Calculations on Cs<sub>2</sub>BaPbCl<sub>6</sub> in P2<sub>1</sub>/c, monoclinic with r2SCAN+rVV10 yield a decomposition energy (negative if stable) of 46 meV per atom.
With r2SCAN, we obtain for GdAuO<sub>3</sub> in Pbcm, orthorhombic a ρ of 9.70 g cm⁻³, a decomposition energy (negative if stable) of -28 meV per atom and a cohesive energy of 5.23 eV/atom.
Calculations on DyNi2B2C in I4/mmm with Meep, on r2SCAN yield a wire grid polarizer contrast ratio at 193 nm of 23.7 dB and a wire-grid transmittance T at λ = 193 nm of 28 %.
Calculations on Ca<sub>2</sub>Lu<sub>2</sub>TaN<sub>5</sub> in C2, monoclinic with r2SCAN yield a total magnetic moment per atom of 0.00 μB/atom.
Calculations on Ti<sub>2</sub>WRe(331) surface in Fm-3m, cubic with PBEsol yield an E<sub>surf</sub> of 2.85 J m-2.
Calculations on Pt<sub>4</sub>AsTe<sub>2</sub>(0001) surface in R3m, rhombohedral with r2SCAN+D4 yield an E<sub>surf</sub> of 0.24 J m-2.
With r2SCAN, we obtain for andalusite (Al<sub>2</sub>SiO<sub>5</sub>) a bulk modulus B<sub>0</sub> of 159 GPa. Experiment gives Al2SiO5 (Pnnm) a bulk modulus of 158 GPa (andalusite, single crystal, Reuss average from single-crystal constants, Brillouin scattering).
Calculations on Na<sub>4</sub>Au<sub>2</sub>O in P4/nmm, tetragonal with a learned potential, on a structure that the potential relaxed and DFT didn't yield an equilibrium volume V<sub>0</sub> from ML force field relaxation only (no DFT relaxation) of 16.79 Å^3/atom, an E<sub>f</sub> (MLIP energy and geometry, not DFT-relaxed) of -0.638 eV/atom and a machine-learned force field energy above the hull of competing phases (MLFF-optimised geometry, not optimised by DFT) of 96 meV per atom.